At the r²SCAN+U+rVV10 level, monoclinic KSrMnBr$_{5}$ (C2/c) shows an electron effective mass m$_{e}$* along the b direction of 0.37 m_e, a m$_{e}$* at 11° from the (100) plane normal of 0.38 m_e and an electron effective mass in a direction tilted 11 degrees from the c axis of 0.41 m_e.